Compound	Space group	System	Theory	Remark	Result	measured
(111) L12-ordered Au3Cu surface	-	thickness t = 4.6 Å	PW91	-	density of states within about 0.2 eV of the Fermi level 0.314 states/eV per atom	-
C54 TiGe2	Fddd	-	WC	-	density of states within about 0.2 eV of the Fermi level 0.373 states/eV per atom	-
CuAl2-type FeSn2	-	-	LDA	not the ground state	density of states within about 0.2 eV of the Fermi level 0.599 states/eV per atom; spin polarisation near the Fermi level -31.34 %; largest spin moment on one atom 1.427 μB	ordered moment = 1.6 μB (tetragonal, for Fe, neutron diffraction)
(110) ordered PtCd0.5Zn0.5 surface	P4/mmm	thickness t = 8.2 Å	LDA	-	density of states within about 0.2 eV of the Fermi level 0.352 states/eV per atom	-
(11-20) TiWCP surface	R3m	thickness t = 7.8 Å	PBE	-	density of states within about 0.2 eV of the Fermi level 0.575 states/eV per atom	-
FeCoPd	I4mm	(100) surface, 5.6 Å film	AM05	-	density of states within about 0.2 eV of the Fermi level 0.856 states/eV per atom; spin polarisation near the Fermi level -58.03 %; largest spin moment on one atom 3.112 μB	-
Sc3Pb	I4/mmm	-	PBEsol	-	density of states within about 0.2 eV of the Fermi level 1.407 states/eV per atom; mean Fermi velocity 1.772 10⁵ m/s	-
(001) AgAl3 surface	P2/c	thickness t = 12.1 Å	PBE	doubtful	density of states within about 0.2 eV of the Fermi level 0.436 states/eV per atom	-
LaNi2B2C	I4/mmm	-	PBEsol	-	density of states within about 0.2 eV of the Fermi level 0.367 states/eV per atom	-
(311) bcc V surface	-	thickness t = 5.0 Å	PBEsol	-	density of states within about 0.2 eV of the Fermi level 1.769 states/eV per atom	-
NbCu	P6_3/mmc	-	RPBE	doubtful	density of states within about 0.2 eV of the Fermi level 0.594 states/eV per atom; mean Fermi velocity 2.851 10⁵ m/s	-
(100) NiFe surface	C2	thickness t = 8.1 Å	r2SCAN	-	density of states within about 0.2 eV of the Fermi level 0.645 states/eV per atom; spin polarisation near the Fermi level -53.10 %; largest spin moment on one atom 3.089 μB	-
GeGa2Te4	R3m	2D form, 1L nanosheet	vdW-DF-C09	-	density of states within about 0.2 eV of the Fermi level 0.251 states/eV per atom	-
(111) Li3As surface	Pm-3m	thickness t = 11.4 Å	PBE	-	density of states within about 0.2 eV of the Fermi level 0.428 states/eV per atom	-
(11-20) VSnH surface	P-6m2	thickness t = 6.5 Å	revPBE	-	density of states within about 0.2 eV of the Fermi level 0.735 states/eV per atom	-
(100) orthorhombic NiGe surface	Pnma	thickness t = 10.6 Å	PBEsol	-	density of states within about 0.2 eV of the Fermi level 0.443 states/eV per atom	-
Fe3Co3NiPd2	P31m	-	PBEsol	doubtful	density of states within about 0.2 eV of the Fermi level 1.217 states/eV per atom	-
MnPdTe2	P-3m1	-	PBEsol	-	density of states within about 0.2 eV of the Fermi level 0.517 states/eV per atom; spin polarisation near the Fermi level 15.94 %; largest spin moment on one atom 3.592 μB	-
(001) W2MoSi6 surface	C2/m	thickness t = 8.9 Å	revPBE	-	density of states within about 0.2 eV of the Fermi level 0.486 states/eV per atom	-
(110) ZrTaC2 surface	P4/mmm	thickness t = 6.9 Å	LDA	-	density of states within about 0.2 eV of the Fermi level 0.288 states/eV per atom	-
Heusler Ni2MnSn	-	-	PBEsol	-	density of states within about 0.2 eV of the Fermi level 0.642 states/eV per atom; mean Fermi velocity 4.460 10⁵ m/s; spin polarisation near the Fermi level -27.18 %; largest spin moment on one atom 3.437 μB	-
L12 MnPt3	Pm-3m	(111) surface, 6.8 Å film	LDA (VWN)	-	density of states within about 0.2 eV of the Fermi level 1.167 states/eV per atom; spin polarisation near the Fermi level 1.37 %; largest spin moment on one atom 3.967 μB	-
(001) PdAu4 surface	C2/m	thickness t = 6.0 Å	PBEsol	-	density of states within about 0.2 eV of the Fermi level 0.366 states/eV per atom	-
Cu2As	P4/nmm	-	revPBE	-	density of states within about 0.2 eV of the Fermi level 0.355 states/eV per atom	-